Computed values

Task: estimate the r2SCAN+rVV10 result for V_S^0 (site 4 of 4) in Bi5 S7 in C2/m (Bi-rich limit, 36-atom supercell) (remark: doubtful).
Answer: formation energy 0.18 eV